{"compound": "Pd3Pt2 (105)", "space_group": "I4/mmm, tetragonal", "method": "PBEsol", "work function [eV]": 5.5}